At the PBEsol level, RuCuP [No. 216] shows a lowest optical phonon frequency at Γ (imaginary shown as negative) of 220.4 cm^-1. According to r²SCAN, NiCo6Ge [P-6m2] has an electronic DOS in a window of about ±0.2 eV centered on the Fermi energy of 0.803 states/eV per atom, a spin polarization near the Fermi level of -59.96 %, a modulus of rigidity (Hill average) of 47.19 GPa, an aggregate Young's modulus Y (VRH) of 130.8 GPa, a single-crystal elastic constant C11 of 246.9 GPa and a single-crystal elastic constant C12 of 215.2 GPa. According to r²SCAN, BaNiPb2 [Cmcm] (-1% uniaxial strain along [100]) has a longest Ba–X distance (X = first-shell neighbor) of 3.892 Å and a mean lateral strain ε_lat of 0.254 %. According to r²SCAN, HoBi2O4Cl [No. 123] has an E_form of -2.3 eV per atom. At the MACE-MPA-0 (machine-learned potential) level, CdZr3N [Cmcm] shows a lowest optical phonon frequency at Γ (imaginary shown as negative) of 74.72 cm^-1. At the PBEsol level, FeSn4 [No. 124] (biaxially strained by +1.5% in the (001) plane) shows a relative change in the (001) interplanar spacing of -1.358 %. According to PET-MAD-S 1.6 (machine-learned potential), InBi3Se2Te4 [No. 44] has a volume of 31 Å^3/atom. According to PET-OMat-S (machine-learned potential), Pb2CaNP [P4/mmm] has an E_form of 0.0 eV per atom.